Calculated properties

With r²SCAN, we obtain for Sr3Pd2Zn3 (Cmcm) a number of electrons in occupied 4d states per Pd atom of 9.7, an occupied Pd 4d band center relative to the Fermi level of -3.03 eV, a number of electrons in occupied 3d states per Zn atom of 10 and an occupied Zn 3d band center relative to the Fermi level of -7.35 eV.
With r²SCAN, we obtain for Cs2TlTaO4 (Imm2) a number of electrons in occupied 5p states per Cs atom of 5.9, a Cs 5p-band center vs. VBM (occupied states) of -6.88 eV, a number of electrons in occupied 6s states per Tl atom of 1.7, a Tl 6s-band center vs. VBM (occupied states) of -3.09 eV, a number of electrons in occupied 6p states per Tl atom of 0.8 and a Tl 6p-band center vs. VBM (occupied states) of -2.19 eV.
Calculations on Ca8Mg2Ga (C2/m, #12) with r²SCAN yield a number of electrons in occupied 4s states per Ga atom of 1.7, an occupied Ga 4s band center relative to the Fermi level of -5.71 eV, a number of electrons in occupied 4p states per Ga atom of 3.8 and an occupied Ga 4p band center relative to the Fermi level of -1.13 eV.
Calculations on Mg2Ni3Si Laves phase with r²SCAN yield a number of electrons in occupied 3d states per Ni atom of 9.0, an occupied Ni 3d band center relative to the Fermi level of -2.01 eV, a number of electrons in occupied 3p states per Si atom of 3.5 and an occupied Si 3p band center relative to the Fermi level of -4.34 eV.
Calculations on MgAuZn4 (F-43m, #216) with r²SCAN yield a number of electrons in occupied 5d states per Au atom of 9.8, an occupied Au 5d band center relative to the Fermi level of -5.39 eV, a number of electrons in occupied 3d states per Zn atom of 10 and an occupied Zn 3d band center relative to the Fermi level of -8.48 eV.
With r²SCAN+rVV10, we obtain for LiHg2GaCl4 (Fddd) a number of electrons in occupied 5d states per Hg atom of 10, a Hg 5d-band center vs. VBM (occupied states) of -4.36 eV, a number of electrons in occupied 4s states per Ga atom of 0.9, a Ga 4s-band center vs. VBM (occupied states) of -9.31 eV, a number of electrons in occupied 4p states per Ga atom of 1.6 and a number of electrons in occupied 3p states per Cl atom of 5.5.
With r²SCAN+rVV10, we obtain for BiInSeS2 (P21/m) a number of electrons in occupied 6s states per Bi atom of 1.9, a Bi 6s-band center vs. VBM (occupied states) of -9.92 eV, a number of electrons in occupied 6p states per Bi atom of 2.2, a number of electrons in occupied 5s states per In atom of 1.0, an In 5s-band center vs. VBM (occupied states) of -5.72 eV and a number of electrons in occupied 5p states per In atom of 1.6.
Calculations on Y3TiGa12 (P4/mmm, #123) with r²SCAN yield a number of electrons in occupied 4d states per Y atom of 2.5, an occupied Y 4d band center relative to the Fermi level of -2.74 eV, a number of electrons in occupied 3d states per Ti atom of 3.0, an occupied Ti 3d band center relative to the Fermi level of -1.91 eV, a number of electrons in occupied 4s states per Ga atom of 1.1 and an occupied Ga 4s band center relative to the Fermi level of -6.22 eV.
Calculations on LaMgCuGa (F-43m) with r²SCAN yield a number of electrons in occupied 4s states per Ga atom of 1.3, an occupied Ga 4s band center relative to the Fermi level of -6.11 eV, a number of electrons in occupied 4p states per Ga atom of 2.5 and an occupied Ga 4p band center relative to the Fermi level of -1.97 eV.
Calculations on C36H24N6O8S4Zn2 (P-1, #2) with r²SCAN+rVV10 yield a number of electrons in occupied 2p states per N atom of 3.6, a N 2p-band center vs. VBM (occupied states) of -4.08 eV, a number of electrons in occupied 1s states per H atom of 0.7, a H 1s-band center vs. VBM (occupied states) of -5.98 eV, a number of electrons in occupied 3d states per Zn atom of 10 and a Zn 3d-band center vs. VBM (occupied states) of -4.47 eV.
Calculations on SrCa2RhO6 (P21/c) with r²SCAN yield a number of electrons in occupied 4d states per Rh atom of 6.4, a Rh 4d-band center vs. VBM (occupied states) of -4.71 eV, a number of electrons in occupied 2p states per O atom of 5.1 and an O 2p-band center vs. VBM (occupied states) of -1.84 eV.
With r²SCAN+rVV10, we obtain for C6H18HgMnN4Sb2Se5 (P-1) a number of electrons in occupied 3d states per Mn atom of 5.2, a Mn 3d-band center vs. VBM (occupied states) of -2.43 eV, a number of electrons in occupied 5s states per Sb atom of 1.8, a Sb 5s-band center vs. VBM (occupied states) of -8.57 eV, a number of electrons in occupied 5p states per Sb atom of 2.3 and a Sb 5p-band center vs. VBM (occupied states) of -3.12 eV.
Calculations on SrMgRh4 (F-43m) with r²SCAN yield a number of electrons in occupied 4d states per Rh atom of 8.4 and an occupied Rh 4d band center relative to the Fermi level of -2.16 eV.
Calculations on La2ZnAl3 (Fmmm, #69) with r²SCAN yield a number of electrons in occupied 5d states per La atom of 2.4, an occupied La 5d band center relative to the Fermi level of -1.70 eV, a number of electrons in occupied 4f states per La atom of 0.1, an occupied La 4f band center relative to the Fermi level of -1.36 eV, a number of electrons in occupied 3d states per Zn atom of 9.9 and an occupied Zn 3d band center relative to the Fermi level of -7.28 eV.
With r²SCAN+rVV10, we obtain for Rb4SrBr6 (R-3c, #167) a number of electrons in occupied 4p states per Rb atom of 6.0, a Rb 4p-band center vs. VBM (occupied states) of -8.97 eV, a number of electrons in occupied 4p states per Br atom of 5.8 and a Br 4p-band center vs. VBM (occupied states) of -0.70 eV.
With r²SCAN+rVV10, we obtain for Tl2CaNpS4 (P2/m, #10) a number of electrons in occupied 3p states per S atom of 4.7 and a S 3p-band center vs. VBM (occupied states) of -2.32 eV.
With r²SCAN, we obtain for CuSeS (P2_13, #198) a number of electrons in occupied 3d states per Cu atom of 9.6, an occupied Cu 3d band center relative to the Fermi level of -2.70 eV, a number of electrons in occupied 4p states per Se atom of 4.3, an occupied Se 4p band center relative to the Fermi level of -3.92 eV, a number of electrons in occupied 3p states per S atom of 4.5 and an occupied S 3p band center relative to the Fermi level of -4.28 eV.
Calculations on CsPdP2O7 (C2, #5) with r²SCAN yield a number of electrons in occupied 2p states per O atom of 5.0 and an O 2p-band center vs. VBM (occupied states) of -3.72 eV.
Calculations on AgRh4Te8 (F-43m, #216) with r²SCAN+rVV10 yield a number of electrons in occupied 4d states per Ag atom of 9.8, an occupied Ag 4d band center relative to the Fermi level of -4.94 eV, a number of electrons in occupied 4d states per Rh atom of 8.3, an occupied Rh 4d band center relative to the Fermi level of -2.72 eV, a number of electrons in occupied 5s states per Te atom of 1.8 and an occupied Te 5s band center relative to the Fermi level of -11.56 eV.
With r²SCAN+U, we obtain for BiMnSbO6 (P4_2nm, #102) a number of electrons in occupied 6s states per Bi atom of 1.2, an occupied Bi 6s band center relative to the Fermi level of -9.99 eV, a number of electrons in occupied 6p states per Bi atom of 1.1, an occupied Bi 6p band center relative to the Fermi level of -5.68 eV, a number of electrons in occupied 3d states per Mn atom of 5.0 and an occupied Mn 3d band center relative to the Fermi level of -3.48 eV.
Calculations on Pt3Ge (Imma, #74) with r²SCAN yield a number of electrons in occupied 5d states per Pt atom of 9.0, an occupied Pt 5d band center relative to the Fermi level of -3.55 eV, a number of electrons in occupied 4s states per Ge atom of 1.5, an occupied Ge 4s band center relative to the Fermi level of -9.61 eV, a number of electrons in occupied 4p states per Ge atom of 2.6 and an occupied Ge 4p band center relative to the Fermi level of -5.51 eV.
Calculations on BaCa2ZnSe4 (Cmcm) with r²SCAN+rVV10 yield a number of electrons in occupied 5p states per Ba atom of 6.0, a Ba 5p-band center vs. VBM (occupied states) of -12.56 eV, a number of electrons in occupied 3d states per Zn atom of 10, a Zn 3d-band center vs. VBM (occupied states) of -6.62 eV, a number of electrons in occupied 4p states per Se atom of 5.4 and a Se 4p-band center vs. VBM (occupied states) of -1.66 eV.
Calculations on LaCm3O4Br4 (Amm2) with r²SCAN+rVV10 yield a Cm 5f PDOS per atom integrated over occupied states of 7.1, a centre of the filled Cm 5f band with respect to the valence band maximum of -0.98 eV, a number of electrons in occupied 2p states per O atom of 4.7, an O 2p-band center vs. VBM (occupied states) of -2.34 eV, a number of electrons in occupied 4p states per Br atom of 5.4 and a Br 4p-band center vs. VBM (occupied states) of -2.02 eV.
Calculations on Cs3TlW2S8 (P-3m1) with r²SCAN+rVV10 yield a number of electrons in occupied 5p states per Cs atom of 6.0, a Cs 5p-band center vs. VBM (occupied states) of -7.40 eV, a number of electrons in occupied 6s states per Tl atom of 1.9, a Tl 6s-band center vs. VBM (occupied states) of -3.82 eV, a number of electrons in occupied 6p states per Tl atom of 1.0 and a number of electrons in occupied 5d states per W atom of 4.6.